Simulation summary

compound & space group & theory & K$_0$ [GPa] \\
\hline
tetragonal HfTaAg & P4/nmm, No. 129 & PET-OMat-S (machine-learned potential) & 130 \\
triclinic BaAgF$_5$ & P$\bar{1}$, No. 2 & SevenNet-l3i5 (machine-learned potential) & 14 \\